DFT results

compound & symmetry & case & functional & result \\
\hline
TlPO$_4$ & #141 & - & r²SCAN+rVV10 & magnetic moment per atom 0.00 μ_B/atom \\
Cu$_3$TiO$_4$ & #12 & neutral V$_{O}$, O-rich regime & DFT (r2SCAN) & formation energy E$_f$ 3.31 eV \\